a regular Hf-O bond near the interface of orthorhombic Hf0.5Zr0.5O2(100) on amorphous SiO2 (0.2 Å into the orthorhombic Hf0.5Zr0.5O2 from interface 1, total charge 0, reaction: among the atoms of Hf-O + HF, a step that breaks Zr-O, Hf-O, Hf-O, Hf-O, Si-O and F-H and forms Zr-O, Hf-O, Hf-O, Si-F and O-H) was studied in r2SCAN+rVV10 (remark: one path at one site in one model; an end point may not be fully relaxed; the path dips below its end; not checked against measurements), where its E_FS − E_IS equals -0.01 eV.
a 4-atom aluminum cluster on the bare (110) surface of rutile TiO2 (most stable 3D or vertical isomer) was studied in r2SCAN+rVV10 (remark: the lowest form lies wholly beneath the top layer; depends on the slab's thickness), where its minimum Al-Al interatomic distance in the cluster equals 2.53 Å, its shortest distance to a surface O atom equals 1.80 Å, its Σq_Bader over the cluster atoms equals 4.77 e, its cluster net spin magnetic moment from Hirshfeld analysis equals 0.5 μ_B and its adhesion energy relative to the free cluster frozen in its supported geometry (positive = bound) equals 9.80 eV.
Al on Hf's site next to In on Hf's site in monoclinic HfO2 (P21/c) (charge -1, spin 1/2, about C1 symmetry, nucleus: Hf with 7 O at 2.03 to 2.28 Å, 3.68 Å from the atom with the most spin) was studied in PBEsol on HSE06 geometries (remark: this charge is never the stable one; the isotropic part lacks core polarization), where its ¹⁷⁷Hf isotropic hyperfine parameter a_iso equals -4.87 MHz and its ¹⁷⁷Hf dipolar HFC A_dip (A∥ = A_iso + 2A_dip) equals 1.01 MHz.
Within LAK on r2SCAN geometries, an O atom (bonded to 3 In and 1 Zn; 3.36 Å from the defect) at interstitial H (charge -1; as a hydroxyl; nearest metals Zn at 2.6 Å, In at 2.9 Å, In at 2.9 Å, Ga at 3.0 Å and In at 3.1 Å) in a-In–Ga–Zn–O with cation ratio In:Ga:Zn = 3:1:1 (remark: such values missed their lab check; a learned potential made the glass; it may ionize in a larger cell; metals trap two of the electrons, and in HSE06 such forms are almost never as stable as charge +1) is found to have an oxygen-17 quadrupolar coupling C_Q of -1.95 MHz.
Within DD-r2SCAN, antimony at the hafnium position in HZO (HfZrO4) (Pc) (overall spin moment 1 μB when the defect charge is -4, 0 μB when it is -5) (remark: one charge is never the lowest (negative U); the same atoms are lower as another defect; an unsure charge correction; the host also self-traps holes; such values missed their lab check) is found to have a photon energy of vertical emission on hole capture at charge -5, if radiative of 3.95 eV.
Si-O bond breaking by HF2⁻(aq) in SiO2 modeled as a Si(OH)2F-OSiH3 cluster (6 additional explicit water molecules, 1 M etchant, associative mechanism) was studied in PBE0-D3(BJ)/SMD//B3LYP-D4 (remark: this method missed its lab check), where its ΔG(separated reactants → reactant complex) at 25 °C equals 7.0 kJ mol⁻¹, its first transition-state free energy referenced to the reactants at infinite separation (silicon–fluorine bond formation, 25 °C) equals 37.5 kJ mol⁻¹, its Gibbs free energy of the first intermediate (adduct) relative to the separated reactants at 25 °C equals 11.5 kJ mol⁻¹, its Gibbs free energy change from the separated reactants to the second intermediate, an adduct, at 25 °C equals 31.8 kJ mol⁻¹, its free energy at 25 °C of the third activated complex (cleavage of the Si-O bond) with the separated reactants taken as zero equals 35.1 kJ mol⁻¹ and its G(product complex) − G(separated reactants) at 25 °C equals 5.5 kJ mol⁻¹.
Within ωB97M-V//ωB97X-D3(BJ), gaseous Cr(OAc)3⁺ (cation of: tris(acetato)chromium) is found to have a ground state multiplicity M of 3.
Within PBEsol ΔSCF on r2SCAN+rVV10 geometries, a Zr atom (bonded to 4 N, and to 2 Al of the surface) of intact adsorbed Zr(NMe2)4 on bare Al(111) (coverage 0.91 per nm²) (remark: its lab check passed, but had no case like this; its calibration, in a metal, may not carry over; less sure for a transition metal in a compound) is found to have a BE(Zr 3d5/2) relative to the Fermi edge with single-line experimental calibration of 180.19 eV.
the aqueous cleavage of the Si-N bond of Si(NH2)2(OH)-NH2 (a cluster model of silicon nitride) by acid hydrolysis with H3O⁺ (3 further explicit waters, etchant at 1 mol/L, associative path) was studied in PBE0-D3(BJ)/SMD//B3LYP-D4 (remark: this method missed its lab check; in ωB97M-V/SMD it lies below a neighboring minimum, so is no barrier from that side), where its ΔG(separated reactants → TS2) at 25 °C (H transfer) equals -15.7 kJ mol⁻¹ and its G(TS3, 2 H transfers) − ΣG(isolated reactants) at 25 °C equals -14.7 kJ mol⁻¹.
An ordered monolayer of the carboxylic acid C13H26O2 (R-COOH → RCOO* + ½ H2, R = dodecyl) on bare CoSi2(111), ending in a Si-Co-Si trilayer was studied in r2SCAN+rVV10 on rev-vdW-DF2 geometries (remark: not checked against measurements; a small difference, which magnifies errors; at one density or more, includes a rearrangement of the surface), where its differential reaction energy per molecule from 4.10 to 5.47 molecules/nm² (negative = favorable) equals 0.6 eV.
heavily oxygen-doped BAs (F-43m, 2.3×10²¹ dopant atoms/cm³ on 6.25% of the arsenic sites) (ordered neutral dopants, lattice constants fixed at pristine r2SCAN values, dopant site symmetry mm2, SOC neglected) was studied in TASK on r2SCAN geometries (remark: not checked against measurements), where its total magnetization per dopant atom equals 1 μ_B, its spin magnetic moment at the O site equals 0.02 μ_B and its spin moment on the atoms adjacent to O equals 0.45 μ_B.
The reaction Si-O + H2S → Si-SH + H-O of one molecule with one Si-O bond in amorphous SiOCN with 11% H (modelled as Si40O40N18C10H14) (at one 1.61 Å bond picked as typical, with the attacked Si bonded to 2 O, 1 N and 1 C, and the leaving O to 2 Si at an angle of 152° to the bond) was studied in r2SCAN+rVV10 (remark: not checked against measurements; the glass is a bond-switching model), where its encounter complex energy relative to the infinitely separated molecule and glass equals 0.43 eV.